Computed values

[DFT-PBEsol] Mo2Ru [I4/mmm, No. 139]: incompressibility = 285 GPa